## HCl-modified H:Si(100)-(2×1) (5.1 added HCl/nm², originally one H per dimer atom), recoil ejection of SiH3 from the surface, kick along the outward normal to the group SiH3 as a whole, which has 1 Si-Si bond to the surface and whose Si lies 2.39 Å below the highest atom, 1.18 nm² cell at 0 K
r²SCAN+rVV10 on r²SCAN geometries results
remark: the same calculation in r2SCAN missed its lab check on differences between elements' cohesive energies
energy to remove a neutral SiH3 fragment to infinity without any relaxation: 3.08 eV